{"formula": "Nb_3 on H-terminated Si(100)-(2×1), one H per dimer atom", "case": "lowest-energy isomer located, incl. any surface reaction", "xc": "r2SCAN+rVV10", "remark": "this method missed its lab check; an atom lies within the surface; includes the cost of raising sunken adatoms to the surface; it reacts with the surface, and a lower structure may well be missing", "energy gain per atom on clustering of isolated adatoms (positive if clustering is favorable) [eV]": 1.21}